DFT results

HSE06 predicts that zinc- and germanium-codoped wurtzite AlN, with 12.5% and 12.5% of cation sites occupied, respectively (stress-free, one quasi-random Al36Zn6Ge6N48 cell) has a static dielectric constant in the c-plane, strain-clamped of 8.40 and a clamped static relative permittivity along the c axis of 9.68.
r2SCAN predicts that zinc- and germanium-codoped wurtzite AlN, with 4.17% and 4.17% of cation sites occupied, respectively (stress-free, one quasi-random Al44Zn2Ge2N48 cell) has a static dielectric constant in the c-plane, strain-clamped of 7.97 and a clamped static relative permittivity along the c axis of 9.34.
HSE06 gives beryllium- and silicon-codoped wurtzite AlN, with 25% and 25% of cation sites occupied, respectively (stress-free, one quasi-random Al24Be12Si12N48 cell) a static dielectric constant in the c-plane, strain-clamped of 8.88 and a clamped static relative permittivity along the c axis of 9.99.
LDA predicts that wurtzite AlN with Lu on 33.3% of the cation sites ((0001) film at +3% biaxial strain, one quasi-random Al32Lu16N48 cell) (remark: not checked against measurements) has a static dielectric constant in the c-plane, strain-clamped of 10.18 and a clamped static relative permittivity along the c axis of 15.10.